DFT results

| Formula | Case | Theory | Remark | ¹¹⁵In C_Q [MHz] | Asymmetry η$_Q$ of the quadrupole coupling tensor |
|---|---|---|---|---|---|
| a-InZnO (In:Zn = 1:2) | In atom (with a share of the trapped electrons; neighbours O at 2.18, 2.21, 2.22 and 2.35 Å; nearest metal Zn at 2.65 Å; 1.7 Å from the defect) at an O vacancy (charge 0; the missing O was bonded to 2 In and 2 Zn; nearest metals In at 1.7 Å, Zn at 2.1 Å, Zn at 2.4 Å, In at 2.6 Å and Zn at 3.2 Å) | HSE06 on r2SCAN geometries | such values missed their lab check, which had only other elements; a learned potential made the glass; it may ionize in a larger cell | -132 | 0.65 |
| In-Ga-Zn oxide (amorphous, 5:1:6 metal atomic ratio) | In atom (with a share of the trapped electrons; neighbours O at 2.25, 2.26, 2.34, 2.34 and 2.43 Å; nearest metal Zn at 2.97 Å; 2.41 Å from the defect) at interstitial H (charge -1; as a hydroxyl; nearest metals Zn at 2.4 Å, In at 2.4 Å, Zn at 2.4 Å, In at 2.5 Å and Zn at 2.9 Å) | HSE06 on r2SCAN geometries | such values missed their lab check, which had only other elements; a learned potential made the glass; the structure isn't a minimum in HSE06; it may ionize in a larger cell; metals trap two of the electrons, and in HSE06 such forms are almost never as stable as charge +1 | -180 | 0.22 |